crystal; system; functional; remark; result
bare Ge(100), with buckled dimers (p(2×2)); "F atom (bonded to W; one of 5 alike) of intact adsorbed WF6, coverage 0.78 per nm²"; r2SCAN ΔSCF on r2SCAN+rVV10 geometries; "its lab check passed, but had no case like this; partly dissociated, with a bond stretched by over 18%; less sure, as electrons probably drifted into a level that the hole pulls down"; F 1s core ionization energy (relative to the vacuum level of the surface with no adsorbate, calibrated using one experimental peak) 689.95 eV
V_Ge near the SiO2/Si0.75Ge0.25(110) interface with Si0.75Ge0.25 coherently strained to Si; interface 2, 4.6 Å into Si0.75Ge0.25, 4×Si coordination; HSE06; "one site in one model; the defect moves or rebonds away from this site; this method missed its lab check"; isotropic hyperfine coupling constant A_iso of the 29Si nucleus with the most spin density, charge state +1 -215.1 MHz